First-principles data

1. BeCu2SiSe4 (I-42m, No. 121): r²SCAN + SOC (remark: The undoped crystal's own electrons and holes change the coefficient by 10 μV/K or more up to 10¹⁸ per cm³ at 900 K, and the second set's often at heavier doping and lower temperature too. Those values hang on the gap, and on giving electrons and holes the same relaxation time. r2SCAN usually makes a gap too narrow. HSE06 gives these bands a gap of 1.63 eV) intrinsic Seebeck coefficient along the a axis at 600 K -399 μV/K, intrinsic Seebeck coefficient along the a axis at 900 K -294 μV/K, undoped c-axis Seebeck coefficient at 600 K 59 μV/K, undoped c-axis Seebeck coefficient at 900 K 81 μV/K